{"formula": "4H-SiC", "sg": "P63mc", "case": "interstitial nitrogen atom paired with a titanium substitutional on silicon, 4H polytype, charge +2, spin 1/2, on the quasi-cubic site of Si, about Cs symmetry, nucleus: Si with 1 N at 1.83 Å and 3 C at 1.83 to 1.88 Å, 1.83 Å from the atom with the most spin", "xc": "PBEsol on HSE06 geometries", "net spin on the atom (in its Voronoi cell) [electrons]": 0.003}
{"formula": "baddeleyite-type HfO2", "case": "interstitial copper atom paired with an indium substitutional on hafnium, charge -1, spin 1/2, about C1 symmetry, nucleus: Hf with 7 O at 2.04 to 2.28 Å, 4.36 Å from the atom with the most spin", "xc": "r2SCAN on HSE06 geometries", "remark": "this charge is never the stable one", "net spin on the atom (in its Voronoi cell) [electrons]": 0.020}
{"formula": "Si", "case": "substitutional silver, charge +1, spin 1, about Cs symmetry, nucleus: Si with 3 Si at 2.33 to 2.35 Å and 1 Ag at 2.49 Å, with the most spin", "xc": "PBEsol on HSE06 geometries", "remark": "the ground state is unsure", "net spin on the atom (in its Voronoi cell) [electrons]": 0.249}
{"formula": "ordered Hf0.5Zr0.5O2", "sg": "Pc", "case": "interstitial hydrogen atom paired with a scandium substitutional on hafnium, polar orthorhombic phase, Hf and Zr in alternate (001) planes, charge -1, spin 1/2, about C1 symmetry, nucleus: O with 2 Hf at 2.11 to 2.27 Å and 2 Zr at 2.14 to 2.23 Å, 2.23 Å from the atom with the most spin", "xc": "r2SCAN on HSE06 geometries", "remark": "this charge is never the stable one", "net spin on the atom (in its Voronoi cell) [electrons]": 0.052}